Calculated properties

Task: estimate the HSE06 on r2SCAN geometries result for a metal with a share of the trapped electrons at interstitial H (charge -1; with two electrons trapped on metals) in InGaZnO₄ with an amorphous structure (remark: such values missed their lab check; a learned potential made the glass; some sites may ionize in a larger cell; some sites aren't minima in HSE06; most sites include a lasting rearrangement of the glass; most sites are probably less stable than at charge +1).
Answer: mean absolute ⁶⁷Zn quadrupolar coupling constant C_Q over 23 sites where that atom is Zn 23.9 MHz, ⁶⁷Zn NMR quadrupolar coupling magnitude abs(C_Q), lowest of 23 Zn sites 13.1 MHz, highest absolute value of C_Q(⁶⁷Zn) across 23 Zn-occupied sites 47.7 MHz, 1σ spread in the magnitude of C_Q(⁶⁷Zn) across 23 Zn sites 8.6 MHz, size of the quadrupole coupling C_Q of ⁶⁷Zn (mean over the 19 sites where it's bonded to 3 O) 24.1 MHz and size of the quadrupole coupling C_Q of ⁶⁷Zn (mean over the 3 sites where it's bonded to 4 O) 16.7 MHz